First-principles data

monoclinic HfO₂(001) hydroxylated to 7.6 bridged OH groups/nm², surface Hf atom (bonded to 6 O, and to F of the adsorbate; 1.0 Å below the adsorbate-free surface's top heavy atom) beside reacted HF (split into F (on Hf) and H (on O)), coverage 0.95 × 10¹⁴ cm⁻² by r2SCAN ΔSCF on r2SCAN+rVV10 geometries (remark: its lab check passed, but had no case like this; its calibration, in a metal, may not carry over; other products may be lower; less sure for a transition metal in a compound) → Hf 4f7/2 binding energy (referenced to the vacuum level of the adsorbate-free surface, calibrated to one measured line) 21.82 eV